Sr(IO3)2·H2O (C2/c) by r²SCAN => electron density of states mass 1.9 m_e, effective density of conduction states at 300 K 6.7e+19 per cm³, distance to the next conduction band 0.24 eV, hole mass 3.4 m_e, hole density of states mass 4.6 m_e, effective density of valence states at 300 K 2.5e+20 per cm³
La2UN4 (Pbam) by r²SCAN => electron density of states mass 5.1 m_e, effective density of conduction states at 300 K 2.9e+20 per cm³, distance to the next conduction band 0.00 eV, hole mass 1.8 m_e, hole density of states mass 3.8 m_e, effective density of valence states at 300 K 1.9e+20 per cm³
CaSiF6 (Fm-3m) by r²SCAN => electron density of states mass 0.64 m_e, effective density of conduction states at 300 K 1.3e+19 per cm³, distance to the next conduction band 1.62 eV, hole mass 6.2 m_e, hole density of states mass 23 m_e, effective density of valence states at 300 K 2.8e+21 per cm³
C9H8N2O7S (P-1) by r2SCAN+rVV10 => electron density of states mass 3.0 m_e, effective density of conduction states at 300 K 1.3e+20 per cm³, distance to the next conduction band 0.40 eV, hole mass 9.8 m_e, hole density of states mass 9.3 m_e, effective density of valence states at 300 K 7.1e+20 per cm³
BaSb2O6 (P-31m) by r²SCAN => electron density of states mass 0.45 m_e, effective density of conduction states at 300 K 7.5e+18 per cm³, distance to the next conduction band 2.71 eV, hole mass 4.3 m_e, hole density of states mass 16 m_e, effective density of valence states at 300 K 1.5e+21 per cm³
CuAlCr4Se8 (F-43m) by r²SCAN => electron density of states mass 0.19 m_e, effective density of conduction states at 300 K 2e+18 per cm³, distance to the next conduction band of its spin 0.72 eV, distance to the conduction bottom of the other spin 0.17 eV, hole mass 2.3 m_e, hole density of states mass 4.7 m_e
SrOsTeO6 (P312) by r²SCAN => electron density of states mass 16 m_e, effective density of conduction states at 300 K 1.5e+21 per cm³, distance to the next conduction band of its spin 0.09 eV, hole mass 2.0 m_e, hole density of states mass 4.4 m_e, effective density of valence states at 300 K 2.3e+20 per cm³
CsTlTcBr6 (C2) by r2SCAN+rVV10 => electron density of states mass 12 m_e, effective density of conduction states at 300 K 1e+21 per cm³, distance to the next conduction band of its spin 0.01 eV, hole mass 14 m_e, hole density of states mass 11 m_e, effective density of valence states at 300 K 9.1e+20 per cm³
Li2MgMnBr6 (R3) by r2SCAN+U => electron density of states mass 2.8 m_e, effective density of conduction states at 300 K 1.2e+20 per cm³, distance to the next conduction band of its spin 0.03 eV, hole mass 7.6 m_e, hole density of states mass 12 m_e, effective density of valence states at 300 K 1e+21 per cm³
Ba2P6O17 (P2_1/c) by r²SCAN => electron density of states mass 0.58 m_e, effective density of conduction states at 300 K 1.1e+19 per cm³, distance to the next conduction band 0.25 eV, hole mass 35 m_e, hole density of states mass 18 m_e, effective density of valence states at 300 K 1.9e+21 per cm³
Na2BaBr4 (Cmcm) by r2SCAN+rVV10 => electron density of states mass 0.70 m_e, effective density of conduction states at 300 K 1.5e+19 per cm³, distance to the next conduction band 0.16 eV, hole mass 2.4 m_e, hole density of states mass 2.5 m_e, effective density of valence states at 300 K 9.7e+19 per cm³
Na3Ag2HP4O14 (P-1) by r²SCAN => electron density of states mass 14 m_e, effective density of conduction states at 300 K 1.3e+21 per cm³, distance to the next conduction band of its spin 0.00 eV, hole mass 25 m_e, hole density of states mass 17 m_e, effective density of valence states at 300 K 1.7e+21 per cm³
Rb2Zn2OS2 (C2/m) by r²SCAN => electron density of states mass 0.29 m_e, effective density of conduction states at 300 K 3.9e+18 per cm³, distance to the next conduction band 1.09 eV, hole mass 1.3 m_e, hole density of states mass 2.2 m_e, effective density of valence states at 300 K 8.1e+19 per cm³
AgTaO3 (R-3c) by r²SCAN => electron density of states mass 1.8 m_e, effective density of conduction states at 300 K 5.9e+19 per cm³, distance to the next conduction band 1.14 eV, hole mass 2.6 m_e, hole density of states mass 8.0 m_e, effective density of valence states at 300 K 5.7e+20 per cm³
GdI2Br (C2/m) by r2SCAN+rVV10 => electron density of states mass 40 m_e, effective density of conduction states at 300 K 6.4e+21 per cm³, distance to the next conduction band of its spin 0.01 eV, hole mass 1.2 m_e, hole mass within layers 1.5 m_e, hole density of states mass 1.3 m_e
CsTlPaBr6 (P-31c) by r2SCAN+rVV10 => electron density of states mass 11 m_e, effective density of conduction states at 300 K 9.8e+20 per cm³, distance to the next conduction band of its spin 0.00 eV, distance to the conduction bottom of the other spin 0.36 eV, hole density of states mass 20 m_e, effective density of valence states at 300 K 2.2e+21 per cm³
ZnGa2GeN4 (I-42m) by r²SCAN => electron density of states mass 0.18 m_e, effective density of conduction states at 300 K 2e+18 per cm³, distance to the next conduction band 1.55 eV, hole mass 0.95 m_e, hole density of states mass 1.3 m_e, effective density of valence states at 300 K 3.5e+19 per cm³
C18H16F4N2 (P-1) by r2SCAN+rVV10 => electron density of states mass 7.1 m_e, effective density of conduction states at 300 K 4.8e+20 per cm³, distance to the next conduction band 0.04 eV, hole mass 5.6 m_e, hole density of states mass 6.1 m_e, effective density of valence states at 300 K 3.7e+20 per cm³
Tl2RuOF5 (I4mm) by r²SCAN => electron density of states mass 21 m_e, effective density of conduction states at 300 K 2.3e+21 per cm³, distance to the next conduction band of its spin 0.63 eV, hole mass 5.2 m_e, hole density of states mass 5.1 m_e, effective density of valence states at 300 K 2.9e+20 per cm³
MnTiWO6 (P-31c) by r2SCAN+U => electron density of states mass 7.2 m_e, effective density of conduction states at 300 K 4.9e+20 per cm³, distance to the next conduction band of its spin 0.01 eV, hole mass 3.6 m_e, hole density of states mass 9.6 m_e, effective density of valence states at 300 K 7.5e+20 per cm³
Sr2CeCrO6 (P2_1/c) by r2SCAN+U => electron density of states mass 9.3 m_e, effective density of conduction states at 300 K 7.2e+20 per cm³, distance to the next conduction band of its spin 0.00 eV, distance to the conduction bottom of the other spin 1.14 eV, hole mass 3.0 m_e, hole density of states mass 4.5 m_e
BiF3 (Pnma) by r²SCAN => electron density of states mass 12 m_e, effective density of conduction states at 300 K 1.1e+21 per cm³, distance to the next conduction band 0.00 eV, hole mass 4.0 m_e, hole density of states mass 9.2 m_e, effective density of valence states at 300 K 7e+20 per cm³
SrHgBe2F8 (C2/m) by r²SCAN => electron density of states mass 1.1 m_e, effective density of conduction states at 300 K 3e+19 per cm³, distance to the next conduction band 3.65 eV, hole mass 12 m_e, hole density of states mass 19 m_e, effective density of valence states at 300 K 2e+21 per cm³
AgIn3P2Se2 (P-4m2) by r2SCAN+rVV10 => electron density of states mass 0.068 m_e, effective density of conduction states at 300 K 4.5e+17 per cm³, distance to the next conduction band 1.30 eV, hole mass 0.70 m_e, hole density of states mass 1.7 m_e, effective density of valence states at 300 K 5.4e+19 per cm³